First-principles data

zirconium titanium vanadium nitride (ZrTi4VN6) (P3m1, #156); HSE12; calculated band-gap energy 0.00 eV
half-Heusler TiPtGe, +0.75% uniaxial strain along [110]; GW (G0W0 from HSE06); calculated band-gap energy 1.43 eV
rock salt strontium monoxide; revTPSS; calculated band-gap energy 3.27 eV; vs lab value: band gap 5.77 eV
Li2NaInCl6 (R3), -2.4% biaxial strain in the (10-10) plane; DFT-PBEsol; calculated band-gap energy 3.65 eV